| Crystal | Symmetry | Case | Theory | Remark | Surface energy [J m-2] |
|---|---|---|---|---|---|
| LaPd2Ga | #166 | (11-20) facet, 8.8 Å film | PBEsol | - | 1.3 |
| Zr5NbC6 | #12 | (010) facet, 14.7 Å film | r2SCAN+SOC | doubtful: it includes the strain energy of another functional's geometry | 3.3 |
| Sr4In2Ga | #166 | (10-11) facet, 14.3 Å film | PBEsol | - | 0.7 |
| TaV5W6 | #71 | (001) facet, 19.6 Å film | HSE06 | doubtful: it includes the strain energy of another functional's geometry | 3.4 |
| Mg4ScZn5 | #123 | (110) facet, 6.9 Å film | AM05 | doubtful: it includes the strain energy of another functional's geometry | 1.2 |
| HfRh2Al5 | #139 | (100) facet, 8.1 Å film | optPBE-vdW | doubtful: it includes the strain energy of another functional's geometry | 1.9 |
| BiAsSe | #62 | (110) facet, 5.2 Å film | PBEsol | - | 0.4 |
| CsIF | I4/mmm | (001) surface, 10.5 Å film | r2SCAN+D3(BJ) | doubtful: it includes the strain energy of another functional's geometry | 1.1 |
| Cd2STe | #31 | (100) facet, 13.1 Å film | r2SCAN | - | 0.3 |
| VGeSb | P4/nmm | (100) surface, 3.6 Å film | HSEsol | doubtful: it includes the strain energy of another functional's geometry | 1.1 |
| FeCo3Ni2 | #156 | (11-20) facet, 7.4 Å film | EAM (force field) | - | 2.1 |
| ZrTiN2 | #164 | (10-10) facet, 3.6 Å film | HSE06 | doubtful: it includes the strain energy of another functional's geometry | 2.7 |
| YWO4 | #15 | (010) facet, 16.4 Å film | PBEsol | - | 0.8 |
| TaMo2 | #123 | (110) facet, 9.0 Å film | EAM (force field) | - | 2.2 |
| TaW2Mo | P4mm | (110) surface, 4.5 Å film | HSE12s | doubtful: it includes the strain energy of another functional's geometry | 3.5 |
| SrNbIr | #129 | (100) facet, 6.8 Å film | MS-PBEl | doubtful: it includes the strain energy of another functional's geometry | 1.4 |
| Sc5ZrN6 | #12 | (010) facet, 14.3 Å film | rMS-RPBEl | doubtful: it includes the strain energy of another functional's geometry | 2.7 |
| Y2CuAs2 | #194 | (11-20) facet, 8.1 Å film | PET-MAD-S 1.6 (machine-learned potential) | - | 1.3 |
| Sc3Se | #63 | (001) facet, 8.5 Å film | r2SCAN+D3(BJ)-ATM+SOC | - | 1.7 |
| BaAuSbSe3 | #11 | (010) facet, 6.1 Å film | PET-MAD-S 1.6 (machine-learned potential) | - | 0.4 |
| AuCu3-type YbTl3 | - | (111) facet, 5.4 Å film | HSEsol | doubtful: it includes the strain energy of another functional's geometry | 0.5 |
| delafossite CuGaO2 | R-3m | (10-10) surface, 6.9 Å film | LDA | doubtful: it includes the strain energy of another functional's geometry | 2.0 |
| MgZnS2 | Pnma | (010) surface, 9.1 Å film | PBEsol | - | 0.7 |
| VCrIrSi | #216 | (110) facet, 6.2 Å film | PET-OMat-S (machine-learned potential) | - | 2.1 |
| InB3N4 | P3m1 | (11-20) surface, 6.9 Å film | r2SCAN+SOC | doubtful: it includes the strain energy of another functional's geometry | -0.8 |
| BaGaAl | #187 | (11-20) facet, 4.4 Å film | MACE-MPA-0 (machine-learned potential) | - | 0.7 |
| Hf2RuGe2 | #127 | (100) facet, 12.8 Å film | HSE06 | doubtful: it includes the strain energy of another functional's geometry | 2.1 |
| Ti4Mo3 | #8 | (010) facet, 7.9 Å film | optPBE-vdW | doubtful: it includes the strain energy of another functional's geometry | 2.4 |
| RhNi2Te6 | P-31m | (10-10) surface, 11.6 Å film | PBEsol | - | 0.8 |
| YPd2Zn4 | #136 | (100) facet, 7.3 Å film | PET-OMat-S (machine-learned potential) | - | 1.2 |
| TaCu2 | #191 | (11-20) facet, 4.2 Å film | EAM (force field) | - | 1.6 |
| SrScSb | #129 | (100) facet, 6.8 Å film | PBEsol | - | 0.8 |